| compound | space group | case | functional | electric quadrupole interaction constant eQV_zz/h of O-17 [MHz] | Voronoi spin population of the atom [electrons] |
|---|---|---|---|---|---|
| α-alumina | R-3c | C at the O position neighboring Y at the Al position, charge +3, spin 1/2, about C1 symmetry, nucleus: O with 1 C at 1.40 Å and 3 Al at 1.94 to 2.11 Å, 1.4 Å from the atom with the most spin | r2SCAN on HSE06 geometries | -7.55 | 0.084 |
| m-hafnium oxide | - | Ti at the Hf position neighboring a Li interstitial, charge 0, spin 1/2, about C1 symmetry, nucleus: O with 1 Li at 2.07 Å, 3 Hf at 2.17 to 2.25 Å and 1 Ti at 2.24 Å, 2.24 Å from the atom with the most spin | r2SCAN on HSE06 geometries | 0.80 | 0.013 |